Computed values

Compound  Space group  Case  Theory  Remark  Result
Sn₃ZrTe₇S  #6  -  HSE06+D3(BJ)  -  calculated band-gap energy 0.0 eV
CuYMgP₂  #156  -  DFT-HSE06  -  a 4.039 angstrom; c-axis lattice parameter 6.715 angstrom; ρ 4.178 g/cm^3; average nearest-neighbour interatomic distance 2.532 angstrom; shortest interatomic distance 2.427 angstrom
La2NiGa8  Cmmm  Sc substituting for La, 1 in 6  DFT-HSE06  -  density of states within about 0.4 eV of the Fermi energy 0.345 states/eV per atom
RbAlO2  I-42d  (110) surface, 11.9 Å film  r²SCAN+D3(BJ)-ATM  -  calculated minimum vertical band gap 3.600 eV
Zr2Sn2S7Se  Pm  sheet, 2 layers  DFT (LDA)  doubtful  ionization energy 6.6 eV
ordered CoSn₀.₅Ge₀.₅ (001)  #14  13.4 Å thick  HISS  -  density of states within about 0.2 eV of the Fermi energy 0.327 states/eV per atom
Sc₂LuYO₆  #146  point defect V_Lu⁰, 40-atom supercell, referenced to the pure elements  PET-OMat-S (machine-learned potential)  -  formation energy 13.1 eV
Al₃N₂As  #119  -0.75% biaxial strain in the (001) plane, indexed on the ordered cell  DFT-HSE06  -  density of states within about 0.4 eV of the Fermi energy 0.049 states/eV per atom